At the r2SCAN meta-GGA level, C3N2Nb2Ti3 (01-13) (P-3m1) shows a surface energy of 1.96 J/m2. At the r2SCAN meta-GGA level, the (21-30) surface of BaPt5 (P6/mmm) shows a surface energy of 1.49 J/m2. According to r²SCAN+D4, Bi3Po2Te2 (0001) (R-3m) has a surface energy of 0.17 J/m2. At the r2SCAN meta-GGA level, the (112) surface of Pd2AgCd (I4/mmm) shows a surface energy of 1.18 J/m2.